{"formula": "rhombohedral Ti₂Hf₅C₇", "sg": "R3m", "xc": "DFT (PBEsol)", "remark": "doubtful", "average electronic part of the relative permittivity": 18.73, "n_avg (long-wavelength limit, mean over directions)": 4.327}
{"formula": "NaH2I", "sg": "Pmmn", "xc": "DFT (r2SCAN)", "average electronic part of the relative permittivity": 2.355, "n_avg (long-wavelength limit, mean over directions)": 1.535}
{"formula": "KSrBiI6", "sg": "P312", "xc": "DFT (PBEsol)", "average electronic part of the relative permittivity": 4.078, "n_avg (long-wavelength limit, mean over directions)": 2.019, "birefringence (ne − no)": -0.077}
{"formula": "monoclinic Rb₂LaBiTe₃S", "sg": "Pm", "xc": "DFT (PBEsol)", "average electronic part of the relative permittivity": 7.621, "n_avg (long-wavelength limit, mean over directions)": 2.761}
{"formula": "tetragonal CuAl₂AsSe₂", "sg": "I4̄m2", "xc": "DFT (PBEsol)", "remark": "doubtful", "average electronic part of the relative permittivity": 8.818, "n_avg (long-wavelength limit, mean over directions)": 2.970}
{"formula": "orthorhombic ordered Al₀.₇₅Ga₀.₂₅P", "sg": "Amm2", "xc": "r2SCAN+D3(BJ)", "average electronic part of the relative permittivity": 7.545, "n_avg (long-wavelength limit, mean over directions)": 2.747}
{"formula": "orthorhombic ordered In₀.₅Ga₀.₅P", "sg": "Cmmm", "case": "at p = 1.5 GPa", "xc": "DFT (PBEsol)", "remark": "doubtful", "average electronic part of the relative permittivity": 10.10, "n_avg (long-wavelength limit, mean over directions)": 3.178}
{"formula": "scheelite-type calcium molybdenum oxide", "sg": "I4₁/a", "xc": "DFT (PBEsol)", "average electronic part of the relative permittivity": 4.079, "n_avg (long-wavelength limit, mean over directions)": 2.020, "birefringence (ne − no)": 0.012, "measured": "refractive index 1.974 (powellite, tetragonal, at 589 nm), size of the birefringence 0.011 (powellite, at 589 nm)"}